r2SCAN gives an In atom (with a share of the trapped electrons; neighbours O at 2.12, 2.14 and 2.30 Å; nearest metal Ga at 2.71 Å; 2.6 Å from the defect) at an O vacancy holding one H (charge -1; as H on metal; the missing O was bonded to 1 Ga and 2 Zn; nearest metals Zn at 2.0 Å, Zn at 2.0 Å, Ga at 2.1 Å, In at 2.6 Å and Ga at 3.3 Å) in amorphous In-Ga-Zn-O (In:Ga:Zn = 5:1:3) (remark: not checked against measurements; a learned potential made the glass; metals trap two of the electrons, and in HSE06 such forms are almost never as stable as charge +1; without the cell's charged background, about 0.2 eV higher per unit of positive charge; with the core hole its sign may differ) an initial-state In 1s core-level binding energy shift relative to the In average in the defect-free film of 0.48 eV and an In 1s binding energy shift without final-state effects, relative to the same atom in the absence of the defect of -0.06 eV.